HSE06 hybrid DFT run on amorphous Sc2O3, interstitial C (remark: this method missed its lab check; a learned potential made the glass) finished: SD of vertical charge transition level from E_VBM across defect sites (q: -4 → -3) = 0.28 eV
HSE06 hybrid DFT run on amorphous Al2O3, Zr on Al's site (remark: this method missed its lab check; a learned potential made the glass) finished: SD of vertical charge transition level from E_VBM across defect sites (q: 0 → +1) = 0.30 eV, SD of vertical charge transition level from E_VBM across defect sites (q: -1 → 0) = 0.61 eV
HSE06 hybrid DFT run on amorphous O-La-Hf (18.2 at.% La and 18.2 at.% Hf, balance O), C_O (remark: this method missed its lab check; a learned potential made the glass) finished: SD of vertical charge transition level from E_VBM across defect sites (q: +2 → +1) = 0.23 eV, SD of vertical charge transition level from E_VBM across defect sites (q: +1 → +2) = 0.25 eV, SD of vertical charge transition level from E_VBM across defect sites (q: +1 → 0) = 0.32 eV, SD of vertical charge transition level from E_VBM across defect sites (q: 0 → +1) = 0.68 eV, SD of vertical charge transition level from E_VBM across defect sites (q: -1 → 0) = 0.29 eV, SD of vertical charge transition level from E_VBM across defect sites (q: -1 → -2) = 0.26 eV
HSE06 hybrid DFT run on amorphous O-Al-Hf (25 at.% Al and 12.5 at.% Hf, balance O), Si_Al (remark: this method missed its lab check; a learned potential made the glass) finished: SD of vertical charge transition level from E_VBM across defect sites (q: -1 → 0) = 0.30 eV